DFT results

Crystal	Symmetry	Case	Theory	Remark	low-T effective defect formation energy, E_f^eff, for the on-stoichiometry crystal [eV]
Al5W	P6322	W on Al's site, the 6g Al site	RPBE + dilute-defect thermodynamics	not checked against measurements	1.89
TiSi2	#63	Ti-on-Si antisite (Ti_{Si}), 4c silicon site, first neighbor another silicon atom 2.38 Å away	r²SCAN + dilute-defect thermodynamics	not checked against measurements	2.33
Mo3Al	#223	missing Mo atom (V_{Mo})	r²SCAN + dilute-defect thermodynamics	not checked against measurements	3.34
Ni3Si	#221	Ni-on-Si antisite (Ni_{Si})	PBEsol + dilute-defect thermodynamics	not checked against measurements; it's magnetic in only some functionals	1.21
HfSi2	#63	Si-on-Hf antisite (Si_{Hf})	r²SCAN + dilute-defect thermodynamics	not checked against measurements	1.72
HfSi	#62	Hf-on-Si antisite (Hf_{Si})	RPBE + dilute-defect thermodynamics	not checked against measurements	4.85
Al3Zr	#139	missing Al atom (V_{Al}), Al on 4d in the ideal crystal, tetragonal D0_23 polymorph	RPBE + dilute-defect thermodynamics	not checked against measurements	1.88
MoSi2	#139	Si-on-Mo antisite (Si_{Mo})	PBEsol + dilute-defect thermodynamics	not checked against measurements; may not be converged with the cell's size	3.92
LuSi	#63	missing Lu atom (V_{Lu})	RPBE + dilute-defect thermodynamics	not checked against measurements	1.85
Al2Y	#227	Al-on-Y antisite (Al_{Y})	PBEsol + dilute-defect thermodynamics	not checked against measurements	1.72
Pd2Si	P-62m	Si on Pd's site, the 3f Pd site	RPBE + dilute-defect thermodynamics	not checked against measurements; the crystal distorts easily, so it may depend on the cell; may depend on the cell's size	2.16
NiAl	Pm-3m	Al on Ni's site	RPBE + dilute-defect thermodynamics	not checked against measurements	1.92
NiSi	#62	Ni-on-Si antisite (Ni_{Si})	PBEsol + dilute-defect thermodynamics	not checked against measurements	1.67
Cu2Al3	#164	missing Al atom (V_{Al}), Wyckoff position 1a of Al	RPBE + dilute-defect thermodynamics	not checked against measurements; defects are too plentiful for the dilute model	0.40
Ni2Si	Pnma	Si on Ni's site, the 4c Ni site whose nearest neighbor is Si at 2.29 Å	RPBE + dilute-defect thermodynamics	not checked against measurements	2.41
Al3Nb	#139	Nb-on-Al antisite (Nb_{Al}), Al on 4d in the ideal crystal, tetragonal D0_22 polymorph	r²SCAN + dilute-defect thermodynamics	not checked against measurements	2.46
W5Si3	I4/mcm	W vacancy, the 16k W site	RPBE + dilute-defect thermodynamics	not checked against measurements	1.19
Cu3Al	#59	missing Cu atom (V_{Cu}), Cu(4e) site, setting with a < b	PBEsol + dilute-defect thermodynamics	not checked against measurements	1.07
Zr4Al3	#191	Al-on-Zr antisite (Al_{Zr}), Zr sublattice, 2d sites	r²SCAN + dilute-defect thermodynamics	not checked against measurements	1.56
VSi2	#180	missing vanadium atom (Va_{V})	PBEsol + dilute-defect thermodynamics	not checked against measurements	2.13
CaSi2	#166	calcium displaced off-center from the silicon lattice site, 6c silicon site, first neighbor another silicon atom 2.38 Å away	PBEsol + dilute-defect thermodynamics	not checked against measurements; a host atom left its site as it relaxed	4.09
Re2Al	#139	Al interstitial (Al_{i})	r²SCAN + dilute-defect thermodynamics	not checked against measurements; a host atom left its site as it relaxed	7.58
Rh2Si	#62	Si interstitial (Si_{i})	RPBE + dilute-defect thermodynamics	not checked against measurements; a host atom left its site as it relaxed; may depend on the cell's size	3.79
Pt2Al3	#164	Al-on-Pt antisite (Al_{Pt})	RPBE + dilute-defect thermodynamics	not checked against measurements	1.62
Os2Al3	#139	missing Al atom (V_{Al}), Wyckoff position 2a of Al	PBEsol + dilute-defect thermodynamics	not checked against measurements	3.85
Al3Sc	Pm-3m	Al on Sc's site	r²SCAN + dilute-defect thermodynamics	not checked against measurements	1.82
ScSi	#63	Sc-on-Si antisite (Sc_{Si})	RPBE + dilute-defect thermodynamics	not checked against measurements	3.93
CuAl	#12	Al-on-Cu antisite (Al_{Cu}), Cu(4i) site with dNN = 2.38 Å (to Al), cell angle β = 125°	PBEsol + dilute-defect thermodynamics	not checked against measurements	0.70
LaSi2	#141	lanthanum displaced off-center from the silicon lattice site	RPBE + dilute-defect thermodynamics	not checked against measurements	5.54
OsSi	Pm-3m	Si vacancy	PBEsol + dilute-defect thermodynamics	not checked against measurements; may not be converged with the cell's size	1.15
AuAl	#11	missing Au atom (V_{Au}), 2e Au sublattice, 1st-neighbour Al at 2.61 Å, β = 92°	RPBE + dilute-defect thermodynamics	not checked against measurements	0.74
Al2Ti	#65	missing Al atom (V_{Al}), Wyckoff 4j Al site, lattice parameter a smaller than b	r²SCAN + dilute-defect thermodynamics	not checked against measurements	2.36